lutetium rhodium oxide (Lu$_3$RhO$_6$) (R-3, No. 148) by HSE06 with spin-orbit coupling → Rashba contribution to the spin texture at the conduction band edge (HSE06) 0.00 %, valence-band-edge valley splitting calculated with HSE06 0.000 meV, difference between the minimum direct gap and the fundamental gap (HSE06+SOC) 0.00 eV
W2O5I2 (C2/m) by HSE06 with spin-orbit coupling → Rashba contribution to the spin texture at the conduction band edge (HSE06) 0.00 %, valence-band-edge valley splitting calculated with HSE06 0.000 meV, difference between the minimum direct gap and the fundamental gap (HSE06+SOC) 0.00 eV
Sb2SiTe4 (R-3m) by HSE06 with spin-orbit coupling → Rashba contribution to the spin texture at the conduction band edge (HSE06) 0.00 %, valence-band-edge valley splitting calculated with HSE06 0.000 meV, difference between the minimum direct gap and the fundamental gap (HSE06+SOC) 0.00 eV
intermetallic Cs$_2$AuBi (Cmcm, No. 63) by HSE06 with spin-orbit coupling → Rashba contribution to the spin texture at the conduction band edge (HSE06) 0.00 %, valence-band-edge valley splitting calculated with HSE06 0.000 meV, difference between the minimum direct gap and the fundamental gap (HSE06+SOC) 0.10 eV